Computed values

Cd5ZnTe6 [P31m], (10-10) slab, film thickness 6.8 Å / HSE06 / conduction band minimum below the vacuum level: 3.34 eV
CdIrSn2 [Cmcm] / vdW-DF-C09 / N(E) within ~0.4 eV of EF: 0.344 states/eV per atom
Sc5SiSe4 [I4/m], (100) slab, film thickness 8.6 Å / PET-OMAD-S (machine-learned potential) / γ_surf: 1.00 J/m2
Ta4Mo [I4/mmm], (001) slab, film thickness 8.2 Å / LDA / electron work function: 3.33 eV
TlCuZrSe3 [Cmcm] / r²SCAN / formation energy per atom: -1.03 eV/atom
La2Ru3Ni [R-3m], neutral Ni monovacancy (VNi), supercell size: 24 atoms / r²SCAN / mean outward relaxation of the nearest neighbours around the defect: 0.087 Å / maximum atomic displacement in the host lattice: 0.119 Å
Ba2TiRuO6 [P4/mmm], neutral O monovacancy (VO) (next to 2 Ru), supercell size: 40 atoms / r²SCAN / N(E) within ~0.4 eV of EF: 0.241 states/eV per atom / electron spin polarization in an energy window around EF: -4.02 % / total magnetization of the cell: 5.62 μB / highest spin moment of any atom: 1.308 μB
Rh6SnSb [Fm-3m], neutral Rh monovacancy (VRh), supercell size: 32 atoms / GGA-PBEsol / N(E) within ~0.4 eV of EF: 1.054 states/eV per atom
Sr5Ge3 [I4/mcm], Si dopant on a Ge site (SiGe) (8-fold site), 1-in-12 replacement / rev-vdW-DF2 (remark: doubtful: it includes the strain energy of another functional's geometry) / substitution energy: 0.68 eV
Ni4Ga3Ge [R3], neutral Ge vacancy, 32-atom cell, from the pure elements / GGA-PBEsol / defect formation enthalpy ΔHf: 2.08 eV
RbTlIn2I3Cl [Pm] / mBEEF / mean atomic volume: 45.2 A^3/atom
Au3AgZn4 [R-3m], (11-20) slab, film thickness 11.0 Å / r²SCAN / average nearest-neighbor distance ⟨dNN⟩: 2.665 Å / slab thickness between the outermost nuclei: 9.119 Å / shortest nearest-neighbor distance: 2.625 Å